Simulation summary

Task: estimate the r2SCAN on HSE06 geometries result for interstitial N in 3C-SiC (space group F-43m) (3C polytype, charge 0, spin 1/2, about C2v symmetry, nucleus: C with 1 N at 1.38 Å and 2 Si at 1.79 Å, with the most spin) (remark: in a test radical the isotropic part was over 25% off the all-electron value).
Answer: carbon-13 contact hyperfine coupling 119 MHz and b(¹³C) (where A∥ = a + 2b) 68.9 MHz

Task: estimate the r2SCAN on HSE06 geometries result for N on C's site next to a vacancy of C in C (space group Fd-3m) (charge -2, spin 1/2, about Cs symmetry, nucleus: C with 4 C at 1.53 to 1.55 Å, 2.45 Å from the atom with the most spin, mean of 2 alike, the lower in isotropic coupling's size of 2 such) (remark: in a test radical the isotropic part was over 25% off the all-electron value).
Answer: carbon-13 contact hyperfine coupling 23.1 MHz and b(¹³C) (where A∥ = a + 2b) 2.72 MHz